DFT results

| Crystal | Space group | Case | Theory | Cell volume per atom [A^3/atom] |
|---|---|---|---|---|
| SrCdZnSi2 | #119 | - | WC | 20.4 |
| PtAl7 | P-1 | - | DFT-PBEsol | 15.4 |
| GaSc2Al2N5 | #5 | - | DFT-PBEsol | 12.1 |
| Ge13C | #119 | (001) in-plane biaxial strain of -1% | DFT-PBEsol | 20.8 |